compound	theory	remark	energy barrier measured from the isolated adsorbed reactants [eV]
reaction MoCp2* + O* → Mo(cyclo[CCHCHCHCH])(Cp)* + OH* on Mo(321)	r2SCAN+rVV10//rev-vdW-DF2	the same calculation in rev-vdW-DF2 missed its lab check; the barrier may be far too high, as the path may not begin at the reactant's lowest pose	1.72
reaction CH$_2$C(C)C(C)CH$_2$O* + O* → CH$_2$C(C)C(C)CHO* + OH* on the Ru(0001) surface	RPBE//rev-vdW-DF2	-	1.72